DFT results

Task: estimate the N12-SX result for Al₃B₅P₅As₃ in P3m1.
Answer: calculated minimum direct energy gap 1.085 eV

Q: What does r²SCAN give for TiNiGe in P-62m?
A: The volume is 13.7 Å³ per atom.

Q: What does GGA-PBEsol give for Ca₂InSbO₆ in R3?
A: The CBM effective mass is 0.41 mₑ.

Task: estimate the BEEF-vdW result for Au₅Sn₄Bi in P3m1.
Answer: electronic density of states near the Fermi level (within about 0.2 eV) 0.376 states/eV per atom

Task: estimate the GGA-PBEsol result for KLa₂NbO₆ in C2/m.
Answer: heat of formation -3.14 eV per atom

Task: estimate the r²SCAN result for TaPd in P4/nmm.
Answer: cell parameter a 3.291 Å, c lattice constant 6.073 Å, crystal density 14.51 g/cm3, average nearest-neighbor distance 2.699 Å, shortest Pd–neighbor distance in the first coordination shell 2.699 Å and d_max from Pd to its first coordination shell 3.291 Å

Q: What does GGA-PBEsol give for Li10SiP2Se12 in P42mc (+0.5% uniaxial strain along [100])?
A: The CBM effective mass is 0.43 mₑ.

Q: What does HSE give for Ga₃NAs₂ in I-4m2 ((001) plane strained biaxially by +0.8%)?
A: The calculated minimum direct energy gap is 0.330 eV.

Task: estimate the GGA-PBEsol result for Na2ReF6 in P-3m1 (remark: without LO-TO splitting).
Answer: ω_max(Γ) 620 cm^-1

Q: What does DFT-LDA give for SnBr2O3S2 in P3121?
A: The heat of formation is -1.04 eV per atom.

Q: What does vdW-DF give for Nb₃B₄ in Immm (+2.4% (010) biaxial strain, out-of-plane dimension fixed)?
A: The electronic density of states near the Fermi level (within about 0.2 eV) is 0.312 states/eV per atom.

Q: What does MN15-L give for RbTlIn₂Cl₄ in P2/m (remark: doubtful)?
A: The CBM effective mass is 0.39 mₑ.

Task: estimate the AM05 result for In₂Ni₃As in R-3m (remark: doubtful: it includes the strain energy of another functional's geometry).
Answer: heat of formation -0.12 eV per atom

As measured, unstrained TiO2 (brookite, Pbca) has a band gap of 3.2 eV (direct).
Q: What does GGA-PBEsol give for brookite TiO2 in Pbca (+6.75% shear strain between [010] and [001])?
A: The calculated band gap is 2.53 eV.

Task: estimate the r2SCAN+rVV10 result for Al₂B₃N₃P₂ in R3m.
Answer: cell parameter a 2.826 Å, c lattice constant 44.21 Å, crystal density 3.102 g/cm3 and average nearest-neighbor distance 1.751 Å

Task: estimate the r²SCAN result for BeMg₂SSe₂ in Imm2.
Answer: volume 21.8 Å³ per atom